formula  space group  case  functional  remark  result  experimental value
TiSi3C4  P-4m2  -  PBEsol  -  calculated largest gap near E<sub>F</sub> 0.978 eV; calculated ε(lowest unoccupied) − ε(highest occupied) 0.978 eV  -
Ga<sub>2</sub>CS  P3m1, no. 156  with +2% equibiaxial strain parallel to (0001) in the ordered crystal's frame  PBE  -  lattice parameter a 3.607 angstrom; lattice parameter c 6.187 angstrom  -
Li3ZnSn  R3m  (11-20) surface, 9.1 Å film  PBEsol  -  electronic density of states near the Fermi level (within about 0.2 eV) 0.247 states/eV per atom  -
HfZr<sub>3</sub>S<sub>8</sub>  P-3m1, no. 164  ultrathin sheet, N = 2 layers  LDA  -  ionization potential 6.53 eV  -
InAlO<sub>3</sub>  R32, no. 155  V<sub>In</sub><sup>0</sup> center, 40-atom simulation cell, with respect to the elemental phases  WC  doubtful: it includes the strain energy of another functional's geometry  E<sub>form</sub> 7.29 eV  -
SnSiO<sub>4</sub>  Cmmm, no. 65  (010) facet, 12.9-Å-thick slab  r2SCAN  -  ionization potential 7.56 eV  -
Fe4Co  C2/m  (100) surface, 10.5 Å film  PBEsol  doubtful  surface energy σ 3.62 J m-2  -
Mn<sub>3</sub>Ir  P6<sub>3</sub>/mmc, no. 194  (10-10) facet, 4.4-Å-thick slab  LDA  doubtful  E<sub>vac</sub> − E<sub>F</sub> 5.29 eV  -
Mg<sub>2</sub>HgZn<sub>2</sub>Te<sub>5</sub>  R3m, no. 160  -  PBE  -  enthalpy of formation -0.55 eV per atom  -
YGa<sub>2</sub>AlN<sub>4</sub>  Pm, no. 6  -  PBEsol  -  lattice parameter a 5.198 angstrom; lattice constant b 3.304 angstrom; lattice parameter c 5.853 angstrom; density 5.144 g/cm^3; mean nearest-neighbor separation 1.942 angstrom; average distance between Y and its 4 nearest neighbours 2.197 angstrom  -
In<sub>5</sub>AlN<sub>6</sub>  R3, no. 146  V<sub>N</sub><sup>0</sup> center (site 4 of 4), 24-atom simulation cell, with respect to the elemental phases  PBE  doubtful: it includes the strain energy of another functional's geometry  E<sub>form</sub> 1.01 eV  -
heazlewoodite (Ni<sub>3</sub>S<sub>2</sub>)  -  -  PBE  doubtful: it includes the strain energy of another functional's geometry  enthalpy of formation -0.35 eV per atom  formation enthalpy -216.31 kJ/mol, or -0.44838 eV/atom (298 K)
1T-TiTe<sub>2</sub>  P-3m1, no. 164  P<sub>Te</sub> center, 1 out of 18  PBE+D3(BJ)  -  lattice parameter a 3.684 angstrom; lattice parameter c 6.325 angstrom; ⟨d⟩ from the doped site to its 3 NNs 2.410 angstrom; per-atom volume change ΔV/V<sub>0</sub> -1.450 %  -
NiSb2  Pnnm  (010) surface, 15.9 Å film  PBE  -  E<sub>vac</sub> − E<sub>F</sub> 4.43 eV  -
willemite-II Si3N4  I-43d  neutral Si vacancy, 28-atom cell, N-rich  PBE  -  E<sub>form</sub> 7.92 eV  -
Ni<sub>3</sub>Sn<sub>2</sub>Sb<sub>2</sub>  C2/m, no. 12  -  PET-OMat-S (machine-learned potential)  -  Voigt–Reuss–Hill shear modulus 39.70 GPa; aggregate Young's modulus Y (VRH) 105.0 GPa  -